Calculated properties

r2SCAN meta-GGA run on K8MnGa7O16(OH)4 [P1] finished: theoretical band gap = 0.74 eV
HSE06 hybrid DFT run on RaZrO3 [Pm-3m] finished: theoretical band gap = 4.69 eV
r2SCAN meta-GGA run on MnAl4 [Im-3m] finished: theoretical band gap = 0.00 eV
r2SCAN meta-GGA run on AuIn2GaO5 [P-6m2] finished: theoretical band gap = 0.25 eV
r2SCANh run on Li2FeF4 [P4/mmm] finished: theoretical band gap = 3.13 eV
HSE06 hybrid DFT run on K3DyF6 [P-62m] (remark: 4f levels left out) finished: theoretical band gap = 7.91 eV
HSE06 hybrid DFT run on BeB4C2N2 [Pnma] finished: theoretical band gap = 1.24 eV
r2SCAN+U run on SrFe2O5 [C2/m] finished: theoretical band gap = 0.00 eV
HSE06 hybrid DFT run on ordered Ba0.5Sr0.5Br2 [P2_1/m] finished: theoretical band gap = 5.57 eV
HSE06 hybrid DFT run on La2YB3N6 [P-1] finished: theoretical band gap = 3.26 eV
HSE06 hybrid DFT run on Rh2WO6 [P4_2/mnm] finished: theoretical band gap = 1.23 eV
PBE0 run on Si5C2O14 [P-4n2] finished: theoretical band gap = 8.37 eV